At the PET-OMat-S (machine-learned potential) level, Ni substituting for Si (site 8 of 8) in Hf3W2Ti3Si8 [Pm] (1 in 16) shows a substitutional energy of 0.30 eV.

At the DFT (r2SCAN) level, a (100)-oriented surface of Pd<sub>5</sub>Ag<sub>7</sub> [C2/m, #12] (6.4 Å slab) shows a theoretical band gap of 0.00 eV.

At the DFT (r2SCAN) level, substitutional silicon on the phosphorus site in In<sub>4</sub>PAs<sub>3</sub> [Pm, #6] (1 out of 4) shows a length of lattice vector a of 7.037 Å, a unit-cell parameter b of 4.278 Å, a lattice parameter c of 7.404 Å, a mean distance between the dopant and its 4 nearest neighbours of 2.570 Å and a relative change in volume per atom of 0.375 %.

According to N12, FeCo<sub>4</sub>Ga<sub>5</sub> [P4/mmm, #123] (remark: doubtful: it includes the strain energy of another functional's geometry) has a formation energy per atom of -0.47 eV/atom.

According to r2SCAN0, neutral copper in an interstitial position in Fe<sub>2</sub>P<sub>2</sub>O<sub>7</sub> (iron(II) pyrophosphate) [P2<sub>1</sub>/c, #14] (44 atoms/cell) has a theoretical HOMO-LUMO gap of 2.523 eV, a total magnetic moment per cell of 31 Bohr magnetons and a largest local magnetic moment (spin contribution) of 3.630 Bohr magnetons.

According to DFT (r2SCAN), the (11-20) surface of MgZn2SSe2 [P3m1] (8.0 Å film) has an ionisation energy of 6.17 eV.

At the r2SCAN+SOC level, a (11-20)-oriented surface of BaSbAs [P3m1, #156] (12.0 Å slab) shows a work function φ of 3.20 eV.

According to r2SCAN+D3(BJ)-ATM, a (110)-oriented surface of Ga<sub>2</sub>SiS [I-42d, #122] (9.8 Å slab) has an ionisation energy of 5.35 eV.

According to r2SCAN+rVV10, the (10-11) surface of V6Fe7 [R-3m] (3.9 Å film) (remark: doubtful) has a total magnetic moment per atom of 1.22 μB per atom.

According to hybrid DFT (HSE06), Mn substituting for Cu (site 2 of 2) in Y2Cu2Te [P-6m2] (12.5% Mn) (remark: doubtful) has a total magnetic moment per cell of 5.762 Bohr magnetons.

According to DFT-PBEsol, CoNi<sub>4</sub>O<sub>8</sub> [C2/m, #12] (remark: doubtful) has a largest local magnetic moment (spin contribution) of 1.162 Bohr magnetons.

At the GFN1-xTB (tight binding) level, a neutral vacant silicon site (site 3 of 6) in Si<sub>5</sub>C [P-4m2, #115] (48 atoms/cell) shows an electronic density of states near the Fermi level (within about 0.4 eV) of 0.194 states/eV per atom.